[DFT (r2SCAN)] In₂Ga₄As₃Sb₃ (P31m), Al_In defect, 1 in 6: theoretical electronic gap between occupied and empty levels = 0.072 eV